1. monoclinic HfO$_{2}$ (space group No. 14), tantalum atom occupying a hafnium lattice site complexed with a lanthanum atom occupying a hafnium lattice site, charge +1, spin 1/2, about C1 symmetry, nucleus: Ta with 7 O at 1.89 to 2.23 Å, part of the defect, 3.91 Å from the atom with the most spin: PBEsol on HSE06 geometries (remark: transition-metal guests' couplings missed their lab check; the isotropic part lacks core polarization) A$_{dip}$(¹⁸¹Ta) (A∥ = A$_{iso}$ + 2A_dip) 0.06 MHz